DFT results

We ran r2SCAN+rVV10 on the reaction O-H* + AlCl3 → O-AlCl2* + HCl at a full inhibitor layer of (dimethylamino)trimethylsilane (bound by SiMe3(NMe2) + H* → SiC3H9* + C2H7N; 2.8 per nm²) on amorphous SiO2 with 4.1 OH per nm² (1.45 nm² cell) (remark: not checked against measurements; one patch of a glass that a learned potential made; the slab has a lower form) and found that its transition-state energy (relative to the separated reactants) is 0.43 eV, its activation barrier (from the adsorbed state) is 1.28 eV, its shift of the transition-state energy by the inhibitor (inhibited less uninhibited surface, each at its best site) is 1.63 eV and its reaction energy (from the separated reactants to the separated products) is -0.47 eV. When the gas-phase ion-pair formation e⁻ + GaH2Cl → GaH2⁺ + Cl⁻ + e⁻ is calculated with B2GP-PLYP-D3(BJ)//ωB97X-D3(BJ) (remark: not checked against measurements), the thermochemical threshold energy at 0 K is 7.99 eV. When MoCl5 adsorbed on a full inhibitor layer of acetylacetone (enol) (bound by Hacac → C5H7O2* + H*; 2.6 per nm²) on bare C54-TiSi$_2$(001) slab (simulation cell cross-section 1.57 nm²) is calculated with transition-state theory on rev-vdW-DF2//r2SCAN+rVV10 (remark: not checked against measurements; each molecule is taken to wait as the bound ion; the adsorbed precursor is ionized, so this holds only at about one per cell; the slab has a lower form; with estimated vibrations), the Arrhenius activation energy of molecular desorption (400 °C) is 1.76 eV, the log10 of the rate constant of molecular desorption in s⁻¹ (250 °C) is -0.2, the log10 of the rate constant of molecular desorption in s⁻¹ (400 °C) is 3.7 and the log10 of the rate constant of molecular desorption in s⁻¹ (550 °C) is 6.0. When an isolated pair of neutral Na and Tc atoms (lowest electronic state found, positive if the Tc end is positive) is calculated with scalar-relativistic r2SCAN, the dipole moment (0.5 Å apart) is 0.83 D, the dipole moment (0.6 Å apart) is 1.69 D, the dipole moment (0.7 Å apart) is 1.29 D, the dipole moment (0.8 Å apart) is -0.44 D, the dipole moment (0.9 Å apart) is -1.60 D and the dipole moment (1 Å apart) is -1.70 D. We ran HSE06 on r2SCAN+rVV10 geometries on a superlattice built from repeated rutile TiO$_2$/GeO$_2$ (001) bilayers (1/1 cation-layer stacking, stress-free) (remark: not checked against measurements) and found that its energy relative to 0.5 rutile TiO2 + 0.5 rutile GeO2 is 25.9 meV per formula unit. We ran r2SCAN+rVV10 on a single W adatom on Au(111) (remark: this method missed its lab check on metal adatoms; one such structure, met by chance) and found that its adsorption energy from the free atom, once it has entered or rearranged the surface is -4.748 eV. We ran PBEsol on Hf$_{0.5}$Zr$_{0.5}$O$_2$:Zn (Pca2₁, 6.25% cation-site substitution, 3.12% of O sites vacant for charge balance) (fully relaxed Hf$_{15}$Zr$_{15}$Zn$_2$O$_{62}$ supercell, one special quasi-random structure) (remark: not checked against measurements) and found that its mean optical permittivity is 5.24. When tetrakis(dimethylamido)zirconium adsorbed on a full inhibitor layer of butanethiol (bound by BuSH → C4H9S* + ½ H2; 5.6 per nm²) on bare TiN(100) surface (simulation cell cross-section 1.78 nm²) is calculated with r2SCAN+rVV10 (remark: not checked against measurements; the reference layer relaxed to a lower form), the molecular adsorption energy (negative if bound) is -0.56 eV.